According to PET-MAD-S 1.6 (machine-learned potential), Al$_6$Sb$_5$As in Pm (+1.5% strain applied along the [100] axis) has an energy relative to the unstrained cell of 1.615 meV/atom and a uniaxial stress, positive in tension of 1.184 GPa.
According to DFT (r2SCAN), ordered In$_{0.5}$Ga$_{0.5}$P$_{0.5}$Sb$_{0.5}$ in Pmm2 ((001)-plane biaxial strain: +2%) has an energy relative to the unstrained cell of 6.030 meV/atom and a mean in-plane stress, positive in tension of 1.748 GPa.
According to DFT-PBEsol, sodium metaniobate in R3m ((0001)-plane biaxial strain: +2.4%) has an energy relative to the unstrained cell of 11.20 meV/atom and a mean in-plane stress, positive in tension of 6.215 GPa.
According to SevenNet-l3i5+D3(BJ) (machine-learned potential), MoSTe in P$\bar{3}$m1 ((0001) plane strained biaxially by +1.6%, remaining dimensions unchanged) has an energy relative to the unstrained cell of 5.543 meV/atom and a mean in-plane stress, positive in tension of 2.587 GPa.
According to DFT-PBEsol, AuSbV2O7 in C2 (-1.5% biaxial strain in the (001) plane) has an energy relative to the unstrained cell of 1.785 meV/atom and a mean in-plane stress, positive in tension of -1.022 GPa.
According to DFT (LDA), ordered ZnSe$_{0.5}$Te$_{0.5}$ in R3m ((0001)-plane biaxial strain: +1.5%) has an energy relative to the unstrained cell of 3.995 meV/atom and a mean in-plane stress, positive in tension of 1.651 GPa.
According to MACE-MPA-0+D3(BJ) (machine-learned potential), Bi3SbTe6 in Pm (+3% biaxial strain in the (001) plane) has an energy relative to the unstrained cell of 9.234 meV/atom and a mean in-plane stress, positive in tension of 1.412 GPa.
According to DFT (r2SCAN), BaSrHf2O6 in P4/mmm (+2% uniaxial strain along [110]) has an energy relative to the unstrained cell of 4.355 meV/atom and a uniaxial stress, positive in tension of 5.132 GPa.
According to SevenNet-l3i5 (machine-learned potential), alpha′-Ag3In in Pm-3m (+0.5% biaxial strain in the (110) plane) has an energy relative to the unstrained cell of 0.130 meV/atom and a mean in-plane stress, positive in tension of 0.223 GPa.
According to DFT (LDA), ordered Sc$_{0.8}$Al$_{0.1}$In$_{0.1}$N in P2/m ((001) plane strained biaxially by +4.5%, remaining dimensions unchanged) (remark: doubtful) has an energy relative to the unstrained cell of 69.42 meV/atom.
At the MACE-MPA-0 (machine-learned potential) level, PtNiSi2 in Pmn21 (+1.5% uniaxial strain along [010], other dimensions held) shows an energy relative to the unstrained cell of 2.416 meV/atom and a uniaxial stress, positive in tension of 3.646 GPa.
According to DFT-PBEsol, a sheet of PtAsF (+0.75% uniaxial strain in its plane, at right angles to a shortest lattice vector) has an energy relative to the unstrained cell of 0.167 meV/atom and a uniaxial stress, positive in tension of 0.321 N/m.